Simulation summary

BaMgCu2 (C2/m) | DFT-LDA | density of states within about 0.4 eV of the Fermi energy 0.502 states/eV per atom